Computed values

Calculations on SiI$_{3}$CH$_{2}$CHCH$_{2}$ adsorbate on IrSi(011) with Si termination, indexed with axes b < a < c with detailed balance with unit sticking on optB88-vdW//rev-vdW-DF2 (remark: the same calculation in rev-vdW-DF2 missed its lab check on binding energies) yield a log10 of the desorption rate constant in s⁻¹ (200 °C) of 4.9, a log10 of the desorption rate constant in s⁻¹ (300 °C) of 7.5 and a log10 of the desorption rate constant in s⁻¹ (400 °C) of 9.3.

With PBE0-D3(BJ) on r2SCAN+rVV10 geometries, we obtain for one NO molecule in hydrogen-free a-SiOC containing 9 at.% carbon (Si$_{42}$C$_{10}$O$_{64}$ cell) (one amorphous cell, at its Si9O9 ring bottleneck, nearest atom 2.42 Å from the center in the gas-free matrix, minimum penetrant–matrix distance N–O 2.52 Å) (remark: not checked against measurements; the glass is a bond-switching model; the search can miss sites where the gas takes an electron or reacts) a barrier to permeation (highest point of the easiest path through the glass, relative to the free gas) of 0.16 eV and a barrier to diffusion (highest point of the easiest path through the glass, relative to the lowest site) of 0.44 eV.

Calculations on a Ga atom (neighbours O at 1.89, 1.89 and 1.89 Å; nearest metal Ga at 3.03 Å; 2.33 Å from the defect) with the most spin in its sphere at an O vacancy holding one H (charge 0; as H on metal; the missing O was bonded to 3 Ga; nearest metals Ga at 1.6 Å, Ga at 1.9 Å, Ga at 2.3 Å, Ga at 3.4 Å and Ga at 3.6 Å) in amorphous In-Ga oxide (In:Ga = 1:5) with HSE06 on r2SCAN geometries (remark: a learned potential made the glass; this form is never the stable one in HSE06) yield a net s spin on the atom (in its PAW sphere) of 0.168 electrons, a net p spin on the atom (in its PAW sphere) of 0.128 electrons and a net d spin on the atom (in its PAW sphere) of 0.006 electrons.

Calculations on hexagonal SrNi$_{2}$Ge (space group No. 194) with PBEsol + Boltzmann transport (remark: the same calculation in r2SCAN missed its lab check) yield an electron mean free path at 295 K, as ρλ over the phonon-limited resistivity (along a) of 9.65 nm, an electron mean free path at 295 K, as ρλ over the phonon-limited resistivity (along c) of 7.62 nm, a current-weighted electron mean free path at 295 K (along a) of 9.85 nm and a current-weighted electron mean free path at 295 K (along c) of 9.92 nm.

With harmonic transition-state theory on rev-vdW-DF2, we obtain for the reaction BHF2* → BF2* + H* on Mo(110) (remark: this method missed its lab check on barriers) a log10 of the forward rate constant in s⁻¹ (200 °C) of 12.3, a log10 of the forward rate constant in s⁻¹ (300 °C) of 12.6, a log10 of the forward rate constant in s⁻¹ (400 °C) of 12.8, a log10 of the backward rate constant in s⁻¹ (300 °C, per site at unit coverages) of 11.2 and a log10 of the reaction probability per collision from the gas (300 °C) of 0.0.

With rev-vdW-DF2, we obtain for *SiCl$_{3}$N(CH$_{3}$)$_{2}$ → *SiCl$_{2}$N(CH$_{3}$)$_{2}$ + *Cl on CoSi$_{2}$(111) (Si-terminated) (remark: this method missed its lab check) an activation barrier from the adsorbed reactant of 0.81 eV and an energy of the transition state relative to the gas-phase reactant of 0.17 eV.

With r2SCAN-D4//ωB97X-D3(BJ), we obtain for gaseous CuCl(NMe3) (name: chloro(trimethylamine)copper) (remark: not checked against measurements; the ion is at best metastable; a dipole-bound anion wouldn't show in this basis) an adiabatic electron affinity of -0.39 eV.

Calculations on a Sn substitutional on In neighboring a vacancy on the In sublattice in monoclinic IGZO (space group No. 10) (Ga and Zn ordered in rows, charge -1, spin 1/2, on the In site with 6 O at a mean 2.19 Å and the In site with 6 O at a mean 2.19 Å, about C1 symmetry, nucleus: In with 6 O at 2.13 to 2.22 Å, 5.06 Å from the atom with the most spin) with DD-PBE0 on HSE06 geometries yield a quadrupole coupling eQVzz/h of ¹¹⁵In of 153 MHz and a net spin on the atom (in its Voronoi cell) of 0.000 electrons.